Calculated properties

| crystal | space group | theory | shear modulus [GPa] | Young modulus [GPa] |
|---|---|---|---|---|
| F6 Ni1 Ti1 | R-3 | r²SCAN+rVV10 | 38 | 82 |